Simulation summary

formula & method & d$_{TS}$(C-F), breaking bond [angstrom] & magnitude of the imaginary frequency at the transition state in the rigid-slab approximation [cm⁻¹] & q$_{ads}$(TS), net Bader charge [e] & ZPE correction to E$_a$,fwd [eV] \\
\hline
bond scission of adsorbed CFO that gives CO* and F* on iridium (100) & rev-vdW-DF2 & 1.46 & 53 & -0.37 & -0.03 \\